We ran ωB97X-D3(BJ) on gaseous Te(iPr)2 (name: diisopropyltellurium) and found that its Hirshfeld charge of the tellurium atom is 0.04 e and its Hirshfeld charge on each isopropyl ligand is -0.02 e.
We ran ωB97X-D3(BJ) on gaseous TeO2Br⁻ (singlet, anion of: bromodioxotellurium) and found that its Hirshfeld charge of the tellurium atom is 0.44 e, its Hirshfeld charge on each O atom is -0.52 e and its Hirshfeld charge of the bromine atom is -0.40 e.
We ran ωB97X-D3(BJ) on gaseous TeCl(NHMe)⁺ (doublet, cation of: chloro(methylamido)tellurium) and found that its Hirshfeld charge of the tellurium atom is 0.71 e, its Hirshfeld charge of the chlorine atom is 0.05 e, its Hirshfeld charge on the methylamido ligand is 0.24 e, its Hirshfeld spin density on Te is 0.55, its Hirshfeld spin density on Cl is 0.07 and its Hirshfeld spin population on the methylamido ligand is 0.38.
When gaseous Te(OEt)2⁺ (doublet, cation of: diethoxotellurium) is calculated with ωB97X-D3(BJ), the Hirshfeld charge of the tellurium atom is 0.81 e, the least positive Hirshfeld charge on one ethoxo ligand is 0.08 e, the most positive Hirshfeld charge on one ethoxo ligand is 0.11 e, the Hirshfeld spin density on Te is 0.69, the lowest Hirshfeld spin population on one ethoxo ligand is 0.14 and the highest Hirshfeld spin population on one ethoxo ligand is 0.17.
We ran ωB97X-D3(BJ) on gaseous TeH (name: tellurium monohydride) and found that its Hirshfeld charge of the tellurium atom is 0.00 e, its Hirshfeld charge of the hydrogen atom is 0.00 e, its Hirshfeld spin density on Te is 0.98 and its Hirshfeld spin density on H is 0.02.
We ran ωB97X-D3(BJ) on gaseous TeO2⁻ (doublet, anion of: tellurium dioxide) and found that its Hirshfeld charge of the tellurium atom is 0.13 e, its Hirshfeld charge on each O atom is -0.56 e, its Hirshfeld spin density on Te is 0.58 and its Hirshfeld N<sub>α</sub> − N<sub>β</sub> for each O atom is 0.21.
We ran ωB97X-D3(BJ) on gaseous TeEtCl⁺ (doublet, cation of: chloro(ethyl)tellurium) and found that its Hirshfeld charge of the tellurium atom is 0.73 e, its total Hirshfeld charge of the C₂H₅ ligand is 0.20 e, its Hirshfeld charge of the chlorine atom is 0.07 e, its Hirshfeld spin density on Te is 0.81, its Hirshfeld spin density on the ethyl group is 0.06 and its Hirshfeld spin density on Cl is 0.13.
When gaseous TeO(OH)2⁻ (doublet, anion of: dihydroxooxotellurium) is calculated with ωB97X-D3(BJ), the Hirshfeld charge of the tellurium atom is 0.30 e, the Hirshfeld charge on the terminal O atom bonded to the central Te is -0.53 e, the Hirshfeld group charge of each hydroxido ligand is -0.39 e, the Hirshfeld spin density on Te is 0.64, the spin population (Hirshfeld) of the terminal oxygen attached to the central tellurium is 0.24 and the Hirshfeld spin density on each hydroxide ligand is 0.06.